Si(100)-(2×1) slab fully Cl-capped at the dimers, one Cl per dimer atom, etch step (*O)2(*SiCl)SiCl + Cl(g) → (*O)2SiCl2 + *SiCl• (Cl• breaking the Si-Si dimer bond; O inserted in two of its back bonds), 1.18 nm² cell by HSE06-D3(BJ)//r2SCAN+rVV10 (remark: this method missed its lab check on barriers; a lower path may exist; its electronic state is in doubt; semilocal DFT tends to lower or remove radicals' barriers; without the halogen atom's spin-orbit coupling) -> transition-state energy relative to the separated reactants 0.32 eV
densified glassy SiO₂, reaction Si-O + HCl → Si-Cl + H-O of one molecule with one Si-O bond, lowest found in a search over such bonds by r2SCAN on r2SCAN+rVV10 geometries (remark: barely checked against measurements; the glass is a bond-switching model; probably about 0.2 eV too low, to judge by coupled cluster on molecules; a higher saddle may lie on the way) -> saddle-point energy (isolated molecule + pristine glass taken as zero) 0.94 eV